La5Ge3C in P63/mcm by r2SCAN -> interband contribution to ε2 at 0.5 eV 24, interband contribution to ε2 at 0.75 eV 20, interband contribution to ε2 at 1 eV 24, interband contribution to ε2 at 1.25 eV 20, interband contribution to ε2 at 1.5 eV 16, interband contribution to ε2 at 2 eV 16